Computed values

- GaFe<sub>8</sub> [I4/mmm, no. 139]: DFT (r2SCAN) ΔE<sub>f</sub> -0.04 eV per atom
- CuMnS2 [I-42d]: DFT (r2SCAN) ΔE<sub>f</sub> -0.69 eV per atom
- SnKOF<sub>3</sub> [Pnma, no. 62]: hybrid DFT (HSE06) ΔE<sub>f</sub> -2.49 eV per atom
- CdMg<sub>8</sub>Na<sub>7</sub>OF<sub>23</sub> [P1, no. 1]: r²SCAN+rVV10 ΔE<sub>f</sub> -3.46 eV per atom
- WTeSe [Pnma, no. 62]: r²SCAN+rVV10 ΔE<sub>f</sub> -0.32 eV per atom
- In<sub>2</sub>Mg<sub>3</sub>P<sub>4</sub> [P-42c, no. 112]: DFT (r2SCAN) ΔE<sub>f</sub> -0.49 eV per atom
- C-type Nd<sub>2</sub>O<sub>3</sub>: r²SCAN0 ΔE<sub>f</sub> -3.70 eV per atom; vs measured: Nd2O3 (P-3m1): formation enthalpy = -435 kcal/mol, or -3.77 eV/atom (298 K)
- Zn4NiS5 [I-4]: hybrid DFT (HSE06) ΔE<sub>f</sub> -0.90 eV per atom
- NaCr₄Ru(CO)₂₀(C₂HNF₂)₃(CN)F₂ [P1, no. 1]: r²SCAN+rVV10 ΔE<sub>f</sub> -0.74 eV per atom
- GdAg8Ga7O8S8 [P1]: DFT (r2SCAN) ΔE<sub>f</sub> -1.16 eV per atom
- GaLaTeO<sub>6</sub> [P-31c, no. 163]: DFT (r2SCAN) ΔE<sub>f</sub> -2.24 eV per atom
- AlSc<sub>4</sub>N<sub>3</sub> [P6<sub>3</sub>/mmc, no. 194]: DFT (r2SCAN) ΔE<sub>f</sub> -1.73 eV per atom